* hydrogen interstitial near the heterointerface of an amorphous HfO2 film on amorphous SiO2, host a-SiO2, depth from interface 2: 0.5 Å, bonded neighbors: 1 O at q = +1, 1 Si at q = -1: r2SCAN (remark: one site in one model; shallow levels aren't counted) stable defect charge at E_F − E_V = 0, with E_V that of a-HfO2 1 e, stable charge state with the Fermi level at the conduction band minimum of a-HfO2 -1 e
* wurtzite aluminum nitride, point defect Ge_{N}, M_tot = 3 μ_B at q = +2, M_tot = 2 μ_B at q = +1: HISS (remark: such values missed their lab check) emission bandwidth at 0 K for electron capture by a center of charge +2 0.52 eV, emission bandwidth at 0 K for hole capture by a center of charge +1 0.50 eV
* NH2/NH-terminated amorphous Si3N4 (4.3 NH2/nm², 4.3 NH/nm²), tetraisopropoxohafnium adsorbed on a full inhibitor layer of acetic acid (bound by AcOH + NH2* → C2H3O2* + NH3; 4.3 per nm²), slab cell with a surface area of 1.16 nm²: optB88-vdW//r²SCAN+rVV10 (remark: not checked against measurements; crowded by its periodic images; one patch of a glass that a learned potential made; the slab has a lower form) adsorption energy for molecular (undissociated) adsorption, negative if favourable -1.38 eV
* decomposition of chemisorbed SiI into iodine and silicon adatoms on Mo(110) pre-covered with 16.9 silicon atoms per nm², lateral cell area: 1.12 nm²: RPBE//rev-vdW-DF2 (remark: the barrier may be too high, as the path starts above the reactants' lowest state; the saddle has no imaginary mode on a rigid slab; the clean surface's value is doubtful) transition-state energy relative to that on the clean surface, both referenced to the gas phase 1.62 eV
* gas-phase reaction Cu(C5Me5) → Cu + C5Me5: ωB97M-V//PBE0-D3(BJ) (remark: not checked against measurements) bond-breaking enthalpy at 298 K 189.7 kJ mol⁻¹, ΔG_r at 298 K and 1 bar 142 kJ mol⁻¹, ΔG_r at 500 K and 1 bar 111 kJ mol⁻¹, ΔG_r at 700 K and 1 bar 80 kJ mol⁻¹
* gaseous 3-hexyne, C atom (bonded to 2 H and 2 C; one of 2 alike), molecule in isolation: r²SCAN on r²SCAN+rVV10 geometries initial-state Bader charge of C (no core hole) 0.11 e, Bader charge of C with the core hole (hole charge included) -1.07 e
* IrAl [Pm-3m], free-standing 3.03 nm thick (111) film, 35 atomic layers, both faces Al-terminated, 300 K, current along [10-1], by projection on atomic spheres: r2SCAN proportion of conductance from surface states in the ballistic limit (weight within 5 Å of the surface exceeding 75%) 5 %
* OH/H-terminated Si0.5Ge0.5(100) (OH on Si and H on Ge in each dimer, alternating sides of the row), etch step (*Ge)(*GeH)(*Si)Si(OH) + HF(g) + HF(g) → (*Ge)(*Si)SiF(OH) + *GeH2 + HF(g) (HF breaking the Si-Ge dimer bond, with a second HF as the proton's relay), reacting Si initially bonded to O (1.66 Å), Si (2.36 Å), Ge (2.40 Å) and Ge (2.46 Å), breaking the 2.46 Å bond, cell area 1.22 nm²: transition-state theory on rev-vdW-DF2//r²SCAN+rVV10 (remark: r2SCAN+rVV10 missed its lab check on barriers; one random arrangement of the alloy) common logarithm of the rate coefficient in s⁻¹ for crossing the barrier from the adsorbed state at 25 °C -6.4, common logarithm of the rate coefficient in s⁻¹ for crossing the barrier from the adsorbed state at 250 °C 1.6, common logarithm of the rate coefficient in s⁻¹ for crossing the barrier from the adsorbed state at 600 °C 6.0
* Ir(111), with a quarter layer of O in fcc hollows (2×2), C atom (bonded to 3 H and N; C-N 1.46 Å; one of 8 alike) of intact adsorbed Ta(NMe2)5, coverage 0.98 per nm²: r²SCAN ΔSCF on r²SCAN+rVV10 geometries (remark: not checked against measurements; at best metastable, as a reacted form is lower) C 1s binding energy plus the adsorbate-free surface's work function, minus the 1s binding energy of C bonded to 3 H and N in gas-phase Ta(NMe2)5 0.41 eV, initial-state part of the C 1s shift (relative to C bonded to 3 H and N in gaseous Ta(NMe2)5, after adding the adsorbate-free surface's work function) 1.93 eV, final-state (screening) part of the C 1s shift (relative to C bonded to 3 H and N in gaseous Ta(NMe2)5, after adding the adsorbate-free surface's work function) -1.52 eV
* Al3Ir [P63/mmc], (11-20) top surface, current along [1-100], single crystal with fully diffuse surfaces: r²SCAN + a Boltzmann size-effect model (remark: not checked against measurements; its bulk resistivity comes from a calculation that missed its lab check; the lattice has imaginary phonons at 295 K in one or more functionals) ρ(295 K) of a square wire, w = h = 5 nm 114 micro-ohm cm, ρ(295 K) of a square wire, w = h = 10 nm 70.0 micro-ohm cm, ρ(295 K) of a square wire, w = h = 20 nm 46.7 micro-ohm cm
* an isolated pair of neutral Mg and Mo atoms, lowest electronic state found, relative to the separate atoms: scalar-relativistic r²SCAN (remark: not checked against measurements) V(r = 1.1 Å) 65.70 eV, V(r = 1.2 Å) 43.67 eV, V(r = 1.3 Å) 29.19 eV, V(r = 1.4 Å) 19.94 eV, V(r = 1.5 Å) 14.07 eV, V(r = 1.6 Å) 10.09 eV
* outward diffusion of O at the ferromagnetic Co(0001) surface, 2.1 O atoms/nm², from its most stable site 2.15 to 4.3 Å deep to that up to 2.15 Å deep: rev-vdW-DF2 + harmonic transition-state theory lg(k/s⁻¹) at 200 °C -5.4, lg(k/s⁻¹) at 300 °C -2.2, lg(k/s⁻¹) at 400 °C 0.0